Calculated properties

Calculations on Fe on Al's site in YAl3N4 (space group Cm) (an ordered alloy, on the 2a site with 4 N neighbours at a mean 1.96 Å) with HSE06 (remark: this method missed its lab check on levels) yield a 0–0 transition energy for hole capture starting from charge state -1 of 2.31 eV, a lattice relaxation energy for hole capture by the -1 charge state of 0.70 eV, an average vibrational quantum for hole capture by a center of charge -1 of 68 meV, a HR factor S, lower limit (h⁺ capture, charge state -1) of 10.2, a ΔEb (classical, nonradiative hole capture, q = -1) of 0.93 eV and a luminescence band maximum for radiative capture of a hole by the defect with charge -1 of 1.61 eV.
With r2SCAN with HSE06 band edges, we obtain for Ag on Hf's site in monoclinic HfO2 (space group P21/c) a 0–0 transition energy for hole capture starting from charge state -3 of 3.04 eV, a lattice relaxation energy for hole capture by the -3 charge state of 0.92 eV, an average vibrational quantum for hole capture by a center of charge -3 of 53 meV, a ΔEb (classical, nonradiative hole capture, q = -3) of 1.21 eV and a free-to-bound emission linewidth at 300 K (hole capture in charge state -3) of 0.59 eV.
Calculations on a Cl substitutional on N (Cl_N) in h-BN (space group No. 194) with r2SCAN+rVV10 with HSE06 band edges (remark: a charge may not be stable) yield a 0–0 transition energy for electron capture starting from charge state +1 of 3.40 eV, a relaxation energy for electron capture in charge state +1 of 1.60 eV, a ⟨ħω⟩ (e⁻ capture, initial q = +1) of 61 meV, a Huang–Rhys factor S (lower bound, electron capture, q = +1) of 26.3, a classical activation energy for non-radiative electron capture by a centre of charge +1 of 0.50 eV and an emission FWHM at 300 K for electron capture in charge state +1 of 0.81 eV.
With r2SCAN with HSE06 band edges, we obtain for a B substitutional on O (B_O) in bixbyite Sc2O3 (remark: an unsure finite-size correction) a 0–0 transition energy for electron capture starting from charge state +5 of 2.89 eV, a relaxation energy for electron capture in charge state +5 of 0.99 eV, a ⟨ħω⟩ (e⁻ capture, initial q = +5) of 54 meV, a Huang–Rhys factor S (lower bound, electron capture, q = +5) of 18.4, a classical activation energy for non-radiative electron capture by a centre of charge +5 of 0.91 eV and an emission FWHM at 300 K for electron capture in charge state +5 of 0.62 eV.
Calculations on a Na substitutional on W (Na_W) in 2H-WSe2 with r2SCAN+rVV10 with HSE06 band edges yield a 0–0 transition energy for hole capture starting from charge state -2 of 0.94 eV, a lattice relaxation energy for hole capture by the -2 charge state of 0.06 eV and a free-to-bound emission linewidth at 300 K (hole capture in charge state -2) of 0.13 eV.
Calculations on a P substitutional on S (P_S) in 1T-HfS2 with r2SCAN+rVV10 with HSE06 band edges (remark: this method missed its lab check on levels) yield a 0–0 transition energy for electron capture starting from charge state 0 of 1.27 eV.
With r2SCAN with HSE06 band edges + a polaron self-interaction correction, we obtain for a Ba substitutional on Si (Ba_Si) in α-Si3N4 (6c site, 4-fold coordinated by nitrogen, average site–N distance 1.74 Å) (remark: a charge may not be stable) a 0–0 transition energy for electron capture starting from charge state -1 of 2.95 eV, a relaxation energy for electron capture in charge state -1 of 0.86 eV, a ⟨ħω⟩ (e⁻ capture, initial q = -1) of 89 meV, a Huang–Rhys factor S (lower bound, electron capture, q = -1) of 9.7, a classical activation energy for non-radiative electron capture by a centre of charge -1 of 1.26 eV and an emission FWHM at 300 K for electron capture in charge state -1 of 0.67 eV.
Calculations on interstitial Ar in ZrO2 (space group Pca21) with r2SCAN with HSE06 band edges (remark: the carriers may be the host's own; a lower state may be missing; the guest may have taken a host atom's site) yield a 0–0 transition energy for electron capture starting from charge state +2 of 3.40 eV and a relaxation energy for electron capture in charge state +2 of 2.87 eV.
With HSE06, we obtain for an interstitial C atom (C_i) in zinc blende AlSb (remark: a lower state may be missing; a charge may not be stable; this method missed its lab check on levels) a 0–0 transition energy for hole capture starting from charge state -1 of 1.00 eV.
Calculations on a Ba substitutional on W (Ba_W) in 2H-WS2 (space group No. 194) with r2SCAN+rVV10 with HSE06 band edges (remark: not converged with the cell's size) yield a 0–0 transition energy for electron capture starting from charge state 0 of 1.13 eV, a relaxation energy for electron capture in charge state 0 of 0.10 eV, a ⟨ħω⟩ (e⁻ capture, initial q = 0) of 20 meV, a Huang–Rhys factor S (lower bound, electron capture, q = 0) of 5.2, a classical activation energy for non-radiative electron capture by a centre of charge 0 of 2.54 eV and an emission FWHM at 300 K for electron capture in charge state 0 of 0.18 eV.
Calculations on Cu on Ti's site in Pb2ZrTiO6 (space group R3m) with r2SCAN with HSE06 band edges (remark: this method missed its lab check on levels) yield a 0–0 transition energy for electron capture starting from charge state -1 of 2.40 eV, a relaxation energy for electron capture in charge state -1 of 0.90 eV, a ⟨ħω⟩ (e⁻ capture, initial q = -1) of 64 meV, a classical activation energy for non-radiative electron capture by a centre of charge -1 of 0.63 eV and an emission FWHM at 300 K for electron capture in charge state -1 of 0.61 eV.
With HSE06, we obtain for a Bi substitutional on Cu (Bi_Cu) in cuprite (Cu2O) a 0–0 transition energy for electron capture starting from charge state +1 of 1.35 eV, a relaxation energy for electron capture in charge state +1 of 0.11 eV, a ⟨ħω⟩ (e⁻ capture, initial q = +1) of 53 meV, a classical activation energy for non-radiative electron capture by a centre of charge +1 of 3.36 eV, an emission maximum assuming radiative electron capture by a center of charge +1 of 1.23 eV and an emission FWHM at 300 K for electron capture in charge state +1 of 0.21 eV.
With DD-RSH-CAM, we obtain for an interstitial Fe atom (Fe_i) in w-AlN (remark: a lower state may be missing; this method missed its lab check on levels) a 0–0 transition energy for electron capture starting from charge state +2 of 3.24 eV, a relaxation energy for electron capture in charge state +2 of 0.79 eV, a ⟨ħω⟩ (e⁻ capture, initial q = +2) of 89 meV, a Huang–Rhys factor S (lower bound, electron capture, q = +2) of 8.8, a classical activation energy for non-radiative electron capture by a centre of charge +2 of 1.90 eV and an emission maximum assuming radiative electron capture by a center of charge +2 of 2.45 eV.
With r2SCAN+rVV10 with HSE06 band edges, we obtain for an interstitial C atom (C_i) in In4AsP3 (space group No. 215) (alloy with ordered site occupancies) (remark: a lower state may be missing) a 0–0 transition energy for electron capture starting from charge state +1 of 0.60 eV, a relaxation energy for electron capture in charge state +1 of 0.34 eV, a ⟨ħω⟩ (e⁻ capture, initial q = +1) of 55 meV and a classical activation energy for non-radiative electron capture by a centre of charge +1 of 0.05 eV.
Calculations on an interstitial Cr atom (Cr_i) in ScAl7N8 (space group No. 8) (alloy with ordered site occupancies) with HSE06 (remark: a lower state may be missing; this method missed its lab check on levels) yield a 0–0 transition energy for electron capture starting from charge state +3 of 3.05 eV, a relaxation energy for electron capture in charge state +3 of 0.84 eV, a ⟨ħω⟩ (e⁻ capture, initial q = +3) of 67 meV, a classical activation energy for non-radiative electron capture by a centre of charge +3 of 1.45 eV, an emission maximum assuming radiative electron capture by a center of charge +3 of 2.21 eV and an emission FWHM at 300 K for electron capture in charge state +3 of 0.60 eV.
Calculations on a W substitutional on Hf (W_Hf) in HfZrO4 (space group No. 65) with DD-RSH-CAM yield a 0–0 transition energy for hole capture starting from charge state +1 of 3.60 eV, a lattice relaxation energy for hole capture by the +1 charge state of 1.25 eV, an average vibrational quantum for hole capture by a center of charge +1 of 82 meV, a HR factor S, lower limit (h⁺ capture, charge state +1) of 15.2, a ΔEb (classical, nonradiative hole capture, q = +1) of 1.10 eV and a luminescence band maximum for radiative capture of a hole by the defect with charge +1 of 2.35 eV.